With RPA+rSE@PBEsol//r²SCAN+rVV10, we obtain for AlCl₃ on aminated monoclinic-phase HfO₂(001), 3.8 μ₂-NH₂ and 3.8 μ₂-OH per nm² (0.95 intact molecules per nm²) (remark: not checked against measurements; counts from the monomer, though the vapour can be largely dimers; the surface is metastable, as it has a lower form) a binding energy to the surface (negative if bound) of -2.49 eV.
Calculations on CH₃CH(CH₃)CH₃ adsorbed on the Ru(10-11) surface with RPBE//rev-vdW-DF2 (remark: the same calculation in rev-vdW-DF2 missed its lab check) yield a ΔE_ads (negative for stable adsorption) of 0.23 eV and a formation energy ΔEf with respect to gaseous CH₄ and H₂ of 2.60 eV.
With RPA@PBEsol//r²SCAN+rVV10, we obtain for Mo(CO)6 adsorbed on amorphous SiO2 with 4.1 OH per nm² (coverage 0.69 per nm², intact) (remark: not checked against measurements; one small patch, and a learned potential made the glass; the surface is metastable, as it has a lower form) a binding energy to the surface (negative if bound) of -0.58 eV.
Calculations on ZnEt2 adsorbed on amorphous Al2O3 with 7.2 F per nm² (0.45 intact molecules per nm²) with RPBE-D3//r²SCAN+rVV10 (remark: not checked against measurements; one small patch, and a learned potential made the glass; the surface is metastable, as it has a lower form; at best metastable, as a reacted form is lower in r2SCAN+rVV10; a bond of the surface opens) yield a binding energy to the surface (negative if bound) of -0.93 eV.
Calculations on MoO2Cl2 adsorbed on fluorinated wurtzite ZnO(10-10), with 11.9 F per nm² (coverage 0.75 per nm², intact) with r²SCAN+rVV10 (remark: not checked against measurements; partly dissociated, with a bond stretched by over 18%; the surface is metastable, as it has a lower form; at best metastable, as a reacted form is lower in r2SCAN+rVV10; a bond of the surface opens) yield a binding energy to the surface (negative if bound) of -1.62 eV.
With r²SCAN+rVV10, we obtain for PH₃ on Cl-terminated Si(111), all top-layer Si dangling bonds capped by Cl (0.87 intact molecules per nm²) (remark: not checked against measurements) a binding energy to the surface (negative if bound) of -0.14 eV.
With ωB97M-V//r²SCAN+rVV10, we obtain for ZnEt2 adsorbed on bare bixbyite In2O3(111) (0.56 intact molecules per nm²) (remark: not checked against measurements; at best metastable, as a reacted form is lower in r2SCAN+rVV10) a binding energy to the surface (negative if bound) of -1.45 eV.
Calculations on SF6 adsorbed on fluorinated rutile TiO2(110), with 5.2 terminal F and 5.2 bridging F per nm² (coverage 0.87 per nm², intact) with ωB97M-V//r²SCAN+rVV10 (remark: not checked against measurements; depends on the slab's thickness; the surface is metastable, as it has a lower form) yield a binding energy to the surface (negative if bound) of -0.26 eV.
With RPBE-D3//r²SCAN+rVV10, we obtain for Hf(NMe2)4 adsorbed on bare β-Si3N4(0001) (coverage 0.67 per nm², intact) (remark: not checked against measurements; partly dissociated, with a bond stretched by over 18%; the surface is metastable, as it has a lower form) a binding energy to the surface (negative if bound) of -7.41 eV.
With rev-vdW-DF2, we obtain for MoOCl₂ adsorbed on the Mo(111) surface (remark: this method missed its lab check) a ΔE_ads (negative for stable adsorption) of -6.58 eV and a formation energy w.r.t. Mo(s) + HCl(g) + H₂O(g) + H₂(g) of -5.50 eV.
Calculations on NO adsorbed on bare W(110) (coverage 0.88 per nm², intact) with r²SCAN+rVV10 (remark: this method missed its lab check; at best metastable, as a reacted form is lower in r2SCAN+rVV10) yield a binding energy to the surface (negative if bound) of -3.92 eV.
With r²SCAN+rVV10//rev-vdW-DF2, we obtain for Rh(acac)(CO)2 adsorbed on Rh(111) precovered with 10.2 H per nm² (1.57 nm² cell, acac: acetylacetonate) (remark: the same calculation in rev-vdW-DF2 missed its lab check on clean surfaces; the slab's lower magnetic state isn't used) a ΔE_ads (negative for stable adsorption) of -3.52 eV and a ΔΔE_ads vs. clean surface (positive = weaker binding) of 0.43 eV.
Calculations on HfCl₄ on the bare ZrN(100) surface (0.73 intact molecules per nm²) with rev-vdW-DF2 (remark: the same calculation in r2SCAN+rVV10 missed its lab check) yield a binding energy to the surface (negative if bound) of -4.36 eV.
Calculations on SiI₂ adsorbed on the Cu(111) surface with r²SCAN+rVV10//rev-vdW-DF2 (remark: the same calculation in rev-vdW-DF2 missed its lab check; some starts fell apart, so it may be short-lived) yield a ΔE_ads (negative for stable adsorption) of -2.82 eV and a formation energy (gas-phase references: HI, SiH₄, H₂) of -2.64 eV.